DFT results

[r2SCAN+rVV10 with HSE06 band edges] delafossite PtCoO₂(0001)/monoclinic V₂O₅(001) interface (remark: this method failed a lab check: a barrier's change between two metals on one substrate): electron barrier height = 0.340 eV, hole barrier height = 2.49 eV
[r2SCAN+rVV10 with HSE06 band edges] rock-salt NiO(100)/monoclinic Ga₂O₃(100) interface: barrier height for holes going from NiO to Ga₂O₃ = 1.66 eV, barrier height for electrons going from Ga₂O₃ to NiO = 2.12 eV
[HSE] GeIn₂MgN₄ [I4̄2m, tetragonal]: electron complexity factor (HSE06) = 1, minimum eigenvalue of the electron effective mass tensor at the HSE06 level = 0.17 m₀, HSE06 conduction-band effective mass in the heavy-mass direction = 0.19 m₀, min[E_CB2(k) − E_CB1(k)] for k near the CBM (HSE06) = 2.6 eV, assured Fermi surface complexity factor for electrons from HSE06 = 1, assured HSE06 electron DOS effective mass = 0.17 m₀
[r2SCAN+rVV10] cubic SrTiO₃(100) on a cubic Ge(100) substrate: shortest interfacial contact distance = 1.99 angstrom, dipole-induced potential shift at the interface = -0.670 eV
[r2SCAN+rVV10] tetragonal CuGaS₂(110) on a cubic GaP(110) substrate: interface separation energy = 1.65 J m⁻², shortest interfacial contact distance = 2.23 angstrom, dipole-induced potential shift at the interface = 0.106 eV
[r2SCAN+rVV10 with HSE06 band edges] β-YF3-type YF₃(010)/Hf(0001) interface: electron barrier height = 2.94 eV
[r2SCAN+rVV10] Im-3m V(110) on C2/m Gd3BiO3(20-1): shortest interfacial contact distance = 2.69 angstrom, dipole-induced potential shift at the interface = 0.653 eV
[r2SCAN+rVV10 with HSE06 band edges] orthorhombic CaTiO₃(001)/orthorhombic RuSb₂(110) interface: barrier height for holes going from CaTiO₃ to RuSb₂ = -3.16 eV, barrier height for electrons going from RuSb₂ to CaTiO₃ = 0.249 eV
[r2SCAN+rVV10 with HSE06 band edges] tetragonal Hf₂Si(001)/cubic KBr(100) interface (remark: this method failed a lab check: a barrier's change between two metals on one substrate): electron barrier height = 0.278 eV, hole barrier height = 5.24 eV
[r2SCAN+rVV10] zincblende MgS: r2SCAN+rVV10 work of adhesion Wad with Ag(001) = 0.75 J m⁻², interface energy with Ag(001) (r2SCAN+rVV10) = 1.30 J m⁻², ratio of work of adhesion to work of cohesion for the interface with Ag(001) (DFT, r2SCAN+rVV10) = 0.29
[r2SCAN+rVV10] I4/mmm Bi2O2Se(112) on F-43m BN(110): interface separation energy = 0.368 J m⁻², shortest interfacial contact distance = 2.99 angstrom, dipole-induced potential shift at the interface = 0.0180 eV
[r2SCAN+rVV10] Y3Si2Te2 [P-6m2]: enthalpy of formation = -1.24 eV per atom
[r2SCAN+rVV10] rhombohedral PdCoO₂(0001) on a cubic ZnS(111)A substrate: shortest interfacial contact distance = 2.39 angstrom, dipole-induced potential shift at the interface = 0.863 eV
[r2SCAN+rVV10 with HSE06 band edges] cubic Ar(111)/monoclinic Ta₂O₅(100) interface: barrier height for holes going from Ar to Ta₂O₅ = -2.13 eV, barrier height for electrons going from Ta₂O₅ to Ar = 3.60 eV
[r2SCAN+rVV10 with HSE06 band edges] cubic NaCl(110)/tetragonal AgYTe₂(100) interface: barrier height for holes going from NaCl to AgYTe₂ = -3.32 eV, barrier height for electrons going from AgYTe₂ to NaCl = 1.93 eV
[r2SCAN with HSE06 band edges] Y/AlAs(110) interface (remark: this method failed a lab check: a barrier's change between two contacts on one III–V crystal; this method failed a lab check: a barrier's change between two nitrides or other such compounds on Si or Ge): electron barrier height = 0.456 eV, hole barrier height = 1.54 eV